DFT results

| Crystal | Symmetry | System | Theory | Result |
|---|---|---|---|---|
| AuGeTe | #198 | start: r²SCAN | G₀W₀@r2SCAN | G0W0 electron lifetime at 2 eV 8.3 fs; G0W0 electron inelastic mean free path at 2 eV 3.21 nm; inelastic lifetime τ of 2 eV holes in the G0W0 approximation 6.9 fs; hole IMFP at 2 eV (G0W0) 3.2 nm; G0W0 electron inelastic mean free path at 5 eV 1.3 nm |
| HfTiIr6 | P4/mmm | - | G₀W₀@r2SCAN | G0W0 electron lifetime at 2 eV 16.0 fs; G0W0 electron inelastic mean free path at 2 eV 3.5 nm; G0W0 electron inelastic mean free path at 5 eV 1.2 nm; inelastic lifetime τ of 2 eV holes in the G0W0 approximation 5.1 fs; hole IMFP at 2 eV (G0W0) 1.8 nm |
| ScNi | Pm-3m | - | G₀W₀@r2SCAN | G0W0 electron lifetime at 2 eV 7.4 fs; G0W0 electron inelastic mean free path at 2 eV 2.0 nm; G0W0 electron inelastic mean free path at 5 eV 0.4 nm; inelastic lifetime τ of 2 eV holes in the G0W0 approximation 4.7 fs; hole IMFP at 2 eV (G0W0) 0.7 nm |
| Nb₂CsS₄ | #58 | - | G₀W₀@r2SCAN | G0W0 electron lifetime at 2 eV 9.0 fs; G0W0 electron inelastic mean free path at 2 eV 1.5 nm; G0W0 electron inelastic mean free path at 5 eV 1.0 nm; inelastic lifetime τ of 2 eV holes in the G0W0 approximation 6.3 fs; hole IMFP at 2 eV (G0W0) 1.4 nm |